Computed values

formula, space group, system, functional, shortest B–O bond length at the defect [Å], net μ_spin [Bohr magnetons]
wurtzite BeO, P63mc, "B on Be's site next to a vacancy of Be, charge -1, Cs symmetry", r2SCAN, 1.418, 0